DFT results

compound; symmetry; theory; mass density [g/cc]; mean NN distance [Å]; unit cell dimension a [Å]; mean Te–neighbor distance (8 nearest neighbors) [Å]; mean Se–neighbor distance (8 nearest neighbors) [Å]
Ba4TeSe3; Im-3m; HSE06; 5.760; 3.497; 8.077; 3.497; 3.497